We ran r2SCAN with HSE06 band edges on an Au_i center in ordered Hf0.5Zr0.5O2 in P-1 (an ordered alloy) (remark: a lower state may be missing; spin-orbit coupling matters here, and is left out; less sure for a partly filled d or f shell; the carriers may be the host's own; the host's gap may be too narrow) and found that its (-1/+1) transition level above the valence band is 3.64 eV and its (-1/+1) transition level below the conduction band is 1.74 eV.
When the recoil ejection of SiO from the surface of Si0.5Ge0.5(100)-(2×1) with one H on each dimer atom, then O added at 13.1 per nm² (kick along the outward normal to the group SiO as a whole with ligands that it shared with its neighbours, which has 3 Si-O and 1 O-Si bonds to the surface and whose Si lies 4.83 Å below the highest atom, 1.22 nm² cell at 0 K, one trajectory after a recoil of 22.4 eV) is calculated with r2SCAN molecular dynamics, the Δz of SiO at 224.56 fs is 6.51 Å.
When the aqueous cleavage of the Ge-O bond of GeH2(SiH3)-OH (a cluster model of SiGe) by F⁻ (3 further explicit waters, etchant at 1 mol/L, associative path) is calculated with ωB97M-V/C-PCM//B3LYP-D4 (remark: this method missed its lab check; no saddle was found, so a constrained structure stands in for it), the ΔG‡(TS1) vs. separated reactants (Ge–F formation, 25 °C) is 60.7 kJ mol⁻¹ and the ΔG‡ of the second TS (Ge–O scission with H transfer, 25 °C) measured from the separated reactants is 89.1 kJ mol⁻¹.
When an ordered monolayer of the thiol C6H6S (R-SH → RS* + H*, R = phenyl, H* on a surface anion) on bare rutile TiO2(110) is calculated with r2SCAN+rVV10 on rev-vdW-DF2 geometries (remark: this kind of calculation missed its lab check; sensitive to the slab's thickness; at one density or more, not every molecule is bonded to the surface; at one density or more, protons moved, so the layer isn't quite the equation's product), the packing density with the lowest energy per molecule among 2.61, 3.49 and 5.23 is 2.61 molecules/nm².
We ran r2SCAN on Re_Ru in a-Ru70Ta30 (mean over sites) (remark: not checked against measurements; a learned potential made the glass) and found that its substitutional defect formation energy (bulk Re and bulk Ru reservoirs) is 0.18 eV.
When an added Cl atom (bonded to 1 Hf at 2.47 Å and 1 Zr at 2.52 Å with an angle of 103°; 0.1 Å into the amorphous SiO2 from the interface) at an O vacancy with added Cl (charge -1; 0.1 Å into the amorphous SiO2 from the interface) in a stack of orthorhombic Hf0.5Zr0.5O2(100) on amorphous SiO2 is calculated with r2SCAN ΔSCF on HSE06 geometries (remark: atoms' shifts narrowly missed their lab check; one small model of the interface; the alloy is an ordered stand-in; includes a wider rearrangement of the stack; atoms move off their sites), the core-level Cl 2p3/2 binding energy (from the valence band maximum of orthorhombic Hf0.5Zr0.5O2, calibrated to one measured line) is 195.98 eV.
When an intermediate of the gas-phase insertion ScBr3 + SiF2 → Sc(SiBrF2)Br2 (singlet, with both the old and the new bonds) is calculated with PW6B95-D3(BJ)//ωB97X-D3(BJ) (remark: not checked against measurements), the H(298 K) − ΣH(free reactants, 298 K) is -103.5 kJ mol⁻¹.
We ran HSE06 on r2SCAN+rVV10 geometries on ZrO2:Lu (Pca2₁, 6.25% cation-site substitution, 1.56% of O sites vacant for charge balance) (clamped to the polar phase's (111) plane at -2% biaxial strain, in its own lowest orientation, one quasi-random Zr30Lu2O63 cell) (remark: not checked against measurements) and found that its calculated band gap (counting any defect levels) is 4.81 eV.
We ran harmonic transition-state theory on RPBE//rev-vdW-DF2 on the reaction Si3H8* → SiH3SiHSiH3* + H* on Si-terminated TaSi2(10-12) precovered with 3.9 N(CH3)2 per nm² (1.53 nm² cell) (remark: an adsorbed state may be short-lived; it may split as it lands; the saddle has no imaginary mode on a rigid slab; the layer rearranges into a higher form than its reference, and a lower one may exist; the saddle is mainly another motion than the bond's breaking; the reactant is unbound in this method, so this means little) and found that its log10(kf/s⁻¹) at 200 °C is -9.7, its log10(kf/s⁻¹) at 300 °C is -6.4 and its log10(kf/s⁻¹) at 400 °C is -4.1.
When In migration by the vacancy mechanism in NiAl in Pm-3m (starting from In on Ni's site and a vacancy of Ni, whose lowest pair has In moved to Al's site) is calculated with r2SCAN (remark: this method missed its lab check; an upper bound), the activation energy of diffusion at a fixed vacancy concentration is 2.33 eV.
We ran r2SCAN+rVV10 on the band of the bend of OH bonded to Ga and W (mixed with the W-F stretch of F bonded to W; the lower in wavenumber of 2 such; one mode per cell) at the reacting site before the step O-H* + O-WF5* → (O)2WF4* + HF (earlier: WF6 binds at O-H and loses F as HF) on amorphous InGaZnO4 surface with 6.9 OH groups per nm² (1.2 nm² cell) (remark: one small patch, and a learned potential made the glass) and found that its assigned motion's contribution to the vibrational band is 69 %.
When an O atom (bonded to 2 In, 1 Ga and 1 Zn; 3.71 Å from the defect) at an O vacancy with one H 2.3 Å away (charge -1; as H on metal; the missing O was bonded to 3 In and 1 Ga; the metals nearest to the vacant site are Ga at 1.8 Å, In at 2.1 Å, In at 2.3 Å, In at 2.7 Å and Zn at 3.0 Å) in amorphous indium gallium zinc oxide with an atomic ratio of In:Ga:Zn = 3:1:2 is calculated with r2SCAN (remark: such values missed their lab check; a learned potential made the glass; the structure isn't a minimum in HSE06; it may ionize in a larger cell; metals trap two of the electrons, and in HSE06 such forms are almost never as stable as charge +1), the ¹⁷O quadrupolar coupling constant C_Q is -3.13 MHz and the quadrupole asymmetry parameter η is 0.54.
We ran a mean-field microkinetic model on RPBE//rev-vdW-DF2 (worse than guessing on published processes) on thermal ALD of W on W(110) from W(CH3)6, then O2, then CH3OH (doses: 10 Pa for 2 s then 100 Pa for 10 s then 100 Pa for 10 s, with 5 s purges) (remark: this model missed its lab check; the model has no sink for the precursor's carbon, so any that stays limits growth; saturation is unsure, as dense layers rebuild the surface; no growth of W; that may be false, as this functional puts deposition too far uphill) and found that its net W atom uptake per ALD cycle at 300 °C is 0.00 atoms/nm² and its net W atom uptake per ALD cycle at 400 °C is 0.00 atoms/nm².
We ran HSE06 ΔSCF on HSE06+D3(BJ) geometries on a W atom (bonded to 1 H at 1.86 Å and 5 Se at 2.50 to 2.53 Å; bonded to the added H; 3.1 Å into the monolayer WSe2 from the other interface) at a Se vacancy with added 2 H (charge -1; spin moment 1 μB; 2.0 Å into the monolayer WSe2 from the interface) in a stack of amorphous HfO2/monolayer WSe2 stack (remark: atoms' shifts narrowly missed their lab check; one small model of the interface; the mean of any spin-split line) and found that its ΔBE W 4f vs. the mean reference line in pristine monolayer WSe2 is -0.52 eV.
When a Zr_Mo center in Mo3Si in Pm-3n (rich limits set by the pure elements or spontaneous vacancies, ignoring other compounds) is calculated with PBEsol on r2SCAN geometries (remark: not checked against measurements), the solution energy of Zr under Mo-rich conditions, relative to bulk Zr is -0.11 eV and the solution energy of Zr under Si-rich conditions, relative to bulk Zr is -0.60 eV.
We ran r2SCAN+rVV10 on the etch step *TaOCl + *Cl → TaOCl2(g) (the Ta is an adatom, and takes Cl from the terrace) on Cl-covered Ta(110) (4.9 Cl atoms per nm² on the terrace) (1.23 nm² cell) and found that its zero-point vibrational energy correction to the activation barrier is -0.01 eV.